Simulation summary

compound	space group	system	theory	remark	total spin magnetic moment of the cell [μ_B]	highest spin moment of any atom [μ_B]
FrAg₂CuSe₂	C2/m, #12	Pb_Ag, on 1 of 8 sublattice sites	GGA-PBEsol	doubtful: the moment doesn't fit the electron count, so bands are partly filled on this k-mesh	0.553	0.132